DFT results

- InGaZnO4 (amorphous, low density, 5.53 g/cm³), O atom (neighbours Ga at 1.85 Å (which has 4 O), Zn at 1.92 Å (4 O), In at 2.14 Å (5 O), Zn at 2.42 Å (3 O); 2.54 Å from the defect) at an O vacancy (charge 0; the missing O was bonded to 1 Ga and 2 Zn; nearest metals Zn at 1.7 Å, Ga at 1.9 Å, Zn at 2.5 Å, Zn at 3.3 Å and Ga at 3.8 Å), 1 eV broadening, energy scale calibrated to ZnO's measured peak: r²SCAN with a full core hole (remark: such values missed their lab check; a learned potential made the glass; it may ionize in a larger cell) onset of the O K-edge absorption (where the cross-section reaches 0.25 Mb) 532.24 eV, centroid of the O K-edge absorption (over 528 to 548 eV) 538.43 eV, peak energy of the O K-edge absorption (1st of 4 peaks) 534.1 eV, peak energy of the O K-edge absorption (2nd of 4 peaks) 535.3 eV, peak energy of the O K-edge absorption (3rd of 4 peaks) 539.1 eV, peak energy of the O K-edge absorption (4th of 4 peaks) 543.6 eV